{"compound": "ordered Ga0.5Al0.5P", "space_group": "P3m1", "system": "P3m1 ordering, 12% unlike pairs", "method": "r²SCAN", "total energy minus that of the P3m1 configuration in which 38% of pairs are unlike [meV/atom]": -1.013}